First-principles data

C11H6N2O in P21/c by HSE06 -> calculated E_gap 3.79 eV
Nb4Rh in R-3m by r2SCAN -> ħω_p (intraband, unscreened) 5.09 eV, unscreened plasma energy (minimum over polarisation directions) 4.96 eV, ħω of the lowest plasmon 10.58 eV, −ε1/ε2 at 633 nm 0.43, percentage of solar radiation absorbed by an opaque slab 30 %, daylight transmission at 10 nm thickness 13 %
BiGeSbO6 in P-31c by r2SCAN + spin-orbit coupling -> spin-orbit-induced spin splitting in the valence band 0.00 meV, VB spin-splitting coefficient α 0.00 eV Å, spin-orbit-induced spin splitting in the conduction band 0.00 meV, linear spin-splitting coefficient of the conduction band 0.00 eV Å
CaMgAsI in R-3m by r2SCAN+rVV10 -> effective mass of electrons 0.46 m₀